Density, by material and method

BiSBr (Pnma)
- calculated, PBE+D3: 5.93 g/cm³
- calculated, r²SCAN: 6.16 g/cm³
- calculated, HSE06+D3: 6.87 g/cm³
- expt.: 6.83 g/cm³ (298 K, X-ray)

Ni5Al3 (Cmmm)
- calculated, PBEsol: 6.87 g/cm³
- calculated, PBE: 6.63 g/cm³
- calculated, r²SCAN: 6.85 g/cm³
- expt.: 6.7 g/cm³

CrB-type HfAl
- calculated, r²SCAN: 9.09 g/cm³
- calculated, r2SCAN+rVV10: 9.15 g/cm³
- calculated, PBEsol: 9.22 g/cm³
- expt.: 8.97 g/cm³ (Bf type, powder, directly measured density)
- expt.: 9.07 g/cm³ (Bf type, powder, X-ray density from cell)

Tl3PbBr5 (P212121)
- calculated, r2SCAN+rVV10: 6.98 g/cm³
- expt.: 6.8 g/cm³ (orthorhombic)